Simulation summary

hybrid DFT (HSE06) predicts that a missing oxygen atom with 2 added hydrogen atoms near the Ge(001)/Al<sub>2</sub>O<sub>3</sub> interface (0.4 Å deep in a-Al<sub>2</sub>O<sub>3</sub> from interface 1 (top (001) surface of Ge)) (remark: one site in one model; the passivant doesn't stay bonded at the defect; not checked against measurements) has a binding energy (positive if bound) relative to 2 separate atoms of interstitial H 5.8 Å into the amorphous Al2O3 (Fermi level at mid-gap of Ge) of -0.57 eV and a binding energy (positive if bound) relative to 2 separate atoms of interstitial H 5.8 Å into the amorphous Al2O3 (Fermi level at the CBM of Ge) of 0.09 eV.